Simulation summary

| compound | theory | result |
|---|---|---|
| the insertion of CCl(SH) into H3C-GeH3 | r²SCAN (PySCF, basis: jun-cc-pV(Q+d)Z) | insertion barrier 81.82 kJ/mol; reaction energy -236.01 kJ/mol; singlet-triplet gap of the attacker 62.14 kJ/mol |
| oxidative addition of the Cl3Si–SnH3 bond to GaBr | MP2 (Psi4) | insertion barrier 144.88 kJ/mol; reaction energy -37.74 kJ/mol; singlet-triplet gap of the attacker 335.18 kJ/mol |
| the insertion of SiFCl into H3C-SnH3 | MP2 (PySCF) | insertion barrier 88.88 kJ/mol; reaction energy -191.73 kJ/mol; singlet-triplet gap of the attacker 248.54 kJ/mol |
| the insertion of CHCl into H3C-GeH3 | OrbMol (a learned potential, on PBE0 structures) | insertion barrier 32.56 kJ/mol; reaction energy -351.36 kJ/mol; singlet-triplet gap of the attacker 23.38 kJ/mol |
| oxidative addition of the H3Si–SiH3 bond to P(NH2) | MP2 (PySCF) | insertion barrier 8.47 kJ/mol; reaction energy -231.81 kJ/mol; singlet-triplet gap of the attacker -13.29 kJ/mol |
| oxidative addition of the H3C–SiH3 bond to GeH(NH2) | OrbMol (a learned potential, on PBE0 structures) | insertion barrier 132.73 kJ/mol; reaction energy -73.41 kJ/mol |
| oxidative addition of the H3C–SiH3 bond to Si(SiH3)2 | CCSD(T) at the basis limit | insertion barrier 34.55 kJ/mol; reaction energy -221.65 kJ/mol; singlet-triplet gap of the attacker 46.36 kJ/mol |
| oxidative addition of the H3Si–SiH3 bond to AlBr | CCSD(T) (PySCF, jul-cc-pV(D+d)Z) | insertion barrier 153.01 kJ/mol; singlet-triplet gap of the attacker 275.50 kJ/mol |
| oxidative addition of the H3Si–SiH3 bond to Si(OH)(SiH3) | OrbMol (a learned potential, on PBE0 structures) | insertion barrier 22.95 kJ/mol; reaction energy -167.27 kJ/mol; singlet-triplet gap of the attacker 124.85 kJ/mol |
| the insertion of GeH(CH3) into H3Si-SiH3 | OrbMol (a learned potential, on PBE0 structures) | insertion barrier 11.85 kJ/mol; reaction energy -179.90 kJ/mol; singlet-triplet gap of the attacker 106.73 kJ/mol |
| oxidative addition of the H3Si–SiH2SiH3 bond to BF | MP2 (Psi4) | insertion barrier 92.35 kJ/mol; reaction energy -147.97 kJ/mol; singlet-triplet gap of the attacker 320.09 kJ/mol |
| oxidative addition of the H3C–SiH3 bond to BCl | OrbMol (a learned potential, on PBE0 structures) | insertion barrier 85.36 kJ/mol; reaction energy -243.87 kJ/mol; singlet-triplet gap of the attacker 203.64 kJ/mol |
| oxidative addition of the H3Si–SiH3 bond to BCl | CCSD(T) (PySCF, jul-cc-pV(D+d)Z) | insertion barrier 84.96 kJ/mol; reaction energy -196.60 kJ/mol; singlet-triplet gap of the attacker 244.62 kJ/mol |
| oxidative addition of the H3C–SnH3 bond to C(OH)(CH3) | OrbMol (a learned potential, on PBE0 structures) | insertion barrier 35.82 kJ/mol; reaction energy -223.33 kJ/mol; singlet-triplet gap of the attacker 135.38 kJ/mol |
| oxidative addition of the H3C–SiH3 bond to SiH(CH3) | OrbMol (a learned potential, on PBE0 structures) | insertion barrier 37.89 kJ/mol; reaction energy -213.94 kJ/mol; singlet-triplet gap of the attacker 115.74 kJ/mol |
| oxidative addition of the H3Si–SiH3 bond to CFCl | CCSD(T) (Psi4, jul-cc-pV(D+d)Z) | insertion barrier 33.86 kJ/mol; reaction energy -251.76 kJ/mol; singlet-triplet gap of the attacker 145.34 kJ/mol |